Ga3RbS5 [#4] was studied in r²SCAN, where its gravimetric O2 uptake in the first step equals 22.9 %.